First-principles data

| compound | system | functional | remark | result |
|---|---|---|---|---|
| gas-phase reaction CH3OH → HCHO + H2 | - | ωB97M(2)//PBE0-D3(BJ) | the same calculation in ωB97M-V missed its lab check on main-group barriers | single-step activation enthalpy at 298 K 377.9 kJ mol⁻¹ |
| centrosymmetric orthorhombic (Pbcn) HfO2 with Ti dopants on 3.12% of the metal sites | no applied stress, one SQS realization with cell contents Hf31TiO64 | GGA-PBEsol | not checked against measurements | energy above the polar orthorhombic phase (Pca2_1) 53.3 meV per formula unit |
| CH3OH* dissociation into CH3* and OH* on Co(0001) | - | harmonic transition-state theory on RPBE//rev-vdW-DF2 | the path may rise further; a lower path, on which other bonds change too, may exist; only an estimate, as no saddle converged | 200 °C forward rate constant, log10(k/s⁻¹) -0.6; 300 °C forward rate constant, log10(k/s⁻¹) 1.5; 400 °C forward rate constant, log10(k/s⁻¹) 3.0; base-10 logarithm of the per-site reverse rate constant in s⁻¹ at 300 °C and unit coverages -3.1; base-10 logarithm of the reactive sticking coefficient at 300 °C -14.8 |
| isolated neutral Ti–Ni diatomic system | lowest electronic state found, relative to the separated-atom limit | scalar-relativistic LDA | not checked against measurements | interaction energy at a separation of 0.5 Å 1078.3 eV; interaction energy at a separation of 0.6 Å 545.6 eV; interaction energy at a separation of 0.7 Å 294.3 eV; interaction energy at a separation of 0.8 Å 168.1 eV; interaction energy at a separation of 0.9 Å 98.61 eV; interaction energy at a separation of 1 Å 57.03 eV |
| reaction Si2H6* + F* → SiH3SiH2* + HF* on Ru/Si-terminated CsCl-type RuSi(110) | - | harmonic transition-state theory on optB88-vdW//rev-vdW-DF2 | the same calculation in rev-vdW-DF2 missed its lab check on barriers; an adsorbate has partly split | log₁₀(k1/s⁻¹), forward step, per site with θ = 1 for each adsorbed reactant, T = 200 °C -2.0; log₁₀(k1/s⁻¹), forward step, per site with θ = 1 for each adsorbed reactant, T = 300 °C 0.7; log₁₀(k1/s⁻¹), forward step, per site with θ = 1 for each adsorbed reactant, T = 400 °C 2.6 |
| antipolar o-HfO2 (Pbca) with 18.8% In cation substitution compensated by 4.69% vacancies on the O sublattice | no applied stress, one SQS realization with cell contents Hf26In6O61 | LDA | not checked against measurements | smallest pseudocubic lattice constant 5.001 Å; intermediate edge length of the pseudocubic cell 5.029 Å; longest pseudocubic lattice parameter 5.168 Å |
| otherwise H-covered Si(001)-2×1 | band of the rock of BH2 bonded to two Si (mixed with the twist of BH2 bonded to two Si; one mode per cell) at the reacting site after the step B2H6(g) → BH3* + BH3(g) (at the two atoms of one dimer (bare Si and bare Si)), 2.4 nm² cell | r2SCAN+rVV10 | the product may have lower forms | portion of the band attributable to the stated motion 65 % |
| P21/m AuAl(010) with one adsorbed Cl atom per cell | 160 Å² surface cell, cell with β = 92° | LAK + Boltzmann transport | the same calculation in r2SCAN missed its lab check on pure metals; a wider cell would probably scatter more | diffuse scattering fraction 1 - p (0 for specular scattering) 0.300; direction-averaged (ρ − ρ_bulk)·d per surface of a thick film 6.12 μΩ cm nm; surface-scattering contribution to the resistivity–thickness product per surface, thick-film limit, current along [100] 8.56 μΩ cm nm; added resistivity times thickness per surface of a thick film (current perpendicular to [100]) 3.70 μΩ cm nm; diffuse surface scattering cross section per defect 10.6 Å²; Δ(ρt) relative to the clean surface, per defect per nm² 2.16 μΩ cm nm |
| molybdenum thermal ALD on the Mo(110) surface by alternating Mo(CO)6 and CH3CH2OH pulses | doses: 10 Pa for 2 s then 100 Pa for 10 s, with 5 s purges | a mean-field microkinetic model on rev-vdW-DF2 (worse than guessing on published processes) | this model missed its lab check; the model has no sink for the precursor's carbon, so any that stays limits growth; saturation is unsure, as dense layers rebuild the surface; unlimited, CVD-like growth from an endless supply of gas, with solid C favoured | net Mo deposition per ALD cycle at 400 °C 39 atoms/nm² |
| the aqueous cleavage of the Ga-O bond of Ga(OH)2(H2O)-OZn(OH)(H2O)2 (a cluster model of an oxide of In, Ga, Zn or Sn, such as IGZO or ITO) by H2O2 (keeping its O-O bond) | 3 further explicit waters, etchant at 1 mol/L, a path on which the metal first binds the new group | ωB97M-V/SMD//B3LYP-D4 | this method missed its lab check; the metal has fewer neighbors than in many solids, so may react far more easily than its film; the metal may hold too few waters; ωB97M-V's barriers on metals are below measured ones; forms with a further bridge, which can be much lower, were left out | effective activation Gibbs energy at 25 °C (maximum rise above the lowest preceding minimum, reactants included) 45.6 kJ mol⁻¹; decadic logarithm of the Eyring–Polanyi rate per bond in s⁻¹ at 25 °C with etchant at 1 mol dm⁻³ 4.8 |
| free-standing Hf0.5Zr0.5O2 slab (parent phase: polar orthorhombic Pca21, orientation: (010), cation layers: 6) | polar axis c, Hf and Zr in alternate planes, in-plane lattice relaxed, with areas as cut, bare | one-shot HSE06 on r2SCAN+rVV10 orbitals and geometries | not checked against measurements | surface energy γ (mean of both faces) 1.81 J m⁻²; energy measured from that of the bulk P21/c monoclinic structure 566.9 meV per cation; bulk energy of the parent phase with respect to monoclinic P21/c bulk 66.1 meV per cation |
| Ru(0001) with one hcp-bound O atom per four top-layer Ru atoms (2×2 periodicity) | surface Ru atom (bonded to 9 Ru, and to C of the adsorbate; 1.2 Å below the adsorbate-free surface's top heavy atom; one of 2 alike) beside reacted GaMe3 (split into CH3Ga (on Ru) and 2 × CH3 (on Ru)), θ = 0.99 nm⁻² | PBEsol ΔSCF on r2SCAN+rVV10 geometries | its lab check passed, but had no case like this; other products may be lower | ruthenium 3d5/2 electron binding energy below the Fermi level after calibration against a single experimental peak 279.66 eV; Ru 3d5/2 chemical shift referenced to the substrate's own Ru 3d5/2 line -0.33 eV |
| H added to a Zn vacancy near the interface of amorphous HfO2 on amorphous InGaZn4O7 | 2.2 Å from interface 1 on the amorphous InGaZn4O7 side | HSE06 | one site in one model; the passivant doesn't stay bonded at the defect; the defect moves or rebonds away from this site | spin-only total magnetic moment of the supercell, charge state +3 0.00 μ_B; shortest bond distance from the H atom, to a neighbouring O, charge state +3 1.002 Å; intrinsic atomic orbital (IAO) partial charge of H in charge state +3 0.36 e |
| monoclinic hafnium dioxide | H interstitial defect (H_i), lowest-energy configuration for each charge state | r²SCAN | not checked against measurements | (+1/-1) thermodynamic transition level above the valence band edge 3.24 eV; pressure coefficient of the (+1/-1) transition level relative to the valence band maximum 13 meV/GPa; d[EC − ε(+1/-1)]/dP -8 meV/GPa |
| F at the Σ9 (221)[1-10] symmetric tilt grain boundary in fcc Cu | Cu-site substitution, solute areal density 2.61 nm⁻² | r2SCAN + Landauer transport | this method missed its lab check on pure metals' clean boundaries | excess specific resistance relative to the clean boundary 0.264 fΩ m²; Sharvin-corrected specific resistance 0.513 fΩ m²; average reflection probability R 36.9 %; Landauer conductance per unit area 0.7192 ×10¹⁵ S/m² |
| gaseous Cu(allyl)⁻ | doublet, rearranged, anion of: (allyl)copper | ωB97X-D3(BJ) | - | d_min(Cu–C) 2.010 Å |